DFT results

We ran DFT-r2SCAN on Zn3Pd2Nb [P4mm, no. 99] and found that its E_f is -0.34 eV/atom. We ran DFT (LDA) on Al2ZnZr [P4/mmm, no. 123] (remark: doubtful) and found that its average electron speed at the Fermi level is 8.184 10⁵ m/s. When CaSrO2 [R-3m, no. 166] (-4.5% biaxial strain in the (11-20) plane) is calculated with rigid-ion Morse (force field), the E_strain is 37.85 meV/atom and the average of the two in-plane principal stresses (tension taken as positive) is -9.491 GPa. When SnMg2GeN4 [Pmn21, no. 31] is calculated with DFT-r2SCAN (remark: doubtful: two programs disagree under PBEsol), the E_f is -0.60 eV/atom. When Cd2PbSrO2S2 [P3m1, no. 156] (on the lattice of SrPbZn2O2S2) is calculated with r2SCAN+rVV10 (remark: without LO-TO splitting), the highest-frequency Γ mode without LO–TO splitting is 586 cm-1. When ScAlO3 [Pmc21] is calculated with evGW@r2SCAN, the calculated band-gap energy is 7.17 eV. When Zn2Pt3CdMg2 [Immm, no. 71] is calculated with r2SCAN+rVV10, the density of states within about 0.2 eV of the Fermi energy is 0.251 states/eV per atom. When InAl2P3 [I-4m2] (at 6 GPa) is calculated with DFT-PBEsol, the lowest zone-center optical phonon frequency (negative if imaginary) is 74.70 cm-1, the average κL at 300 K is 24.08 W/m·K, the in-plane (⊥ c) lattice thermal conductivity at 300 K is 28.18 W/m·K and the orientation-averaged phonon thermal conductivity at 300 K for isotopically pure material is 24.12 W/m·K. We ran DFT-r2SCAN on Ge5Si2C [P3m1, no. 156] (+1.5% uniaxial strain along [11-20]) and found that its density of states within about 0.2 eV of the Fermi energy is 0.062 states/eV per atom, its E_strain is 1.925 meV/atom and its uniaxial tensile stress (negative in compression) is 2.101 GPa. When Al6P4AsSb [P3m1, no. 156] is calculated with DFT-r2SCAN, the ρ is 2.998 g/cm³, the avg. NN distance rNN is 2.411 Å, the a-axis lattice constant is 3.966 Å, the unit-cell edge length c is 19.62 Å and the mean distance d_avg of the 4 nearest atoms from the Al site is 2.439 Å. We ran rMS-RPBEl on BiCa2Sb2 [Immm, no. 71] (+2.4% biaxial strain in the (100) plane, other dimensions held) and found that its density of states within about 0.2 eV of the Fermi energy is 0.437 states/eV per atom, its E_strain is 9.394 meV/atom and its average of the two in-plane principal stresses (tension taken as positive) is 1.909 GPa. We ran r2SCAN+D3(BJ) on sulfur dioxide [P1, no. 1] (at 2 GPa) and found that its calculated band-gap energy is 2.69 eV.